Ti2Pt2S5O3 (Cm, no. 8); r2SCAN meta-GGA; mean O–neighbor distance (3 nearest neighbors): 2.121 Å; mean S–neighbor distance (3 nearest neighbors): 2.416 Å
Ni5S5O3 (Cm); r2SCAN meta-GGA; mean O–neighbor distance (3 nearest neighbors): 1.931 Å; mean S–neighbor distance (3 nearest neighbors): 2.231 Å